Simulation summary

HSE06 predicts that a substitutional K impurity at the B site in boron nitride (F-43m, cubic) has a distance from the K atom to its nearest neighbour, N (charge -1) of 1.93 Å, a displacement of the K atom from the lattice site (charge -1) of 0.30 Å, a distance from the K atom to its nearest neighbour, N (charge -2) of 2.01 Å and a displacement of the K atom from the lattice site (charge -2) of 0.02 Å.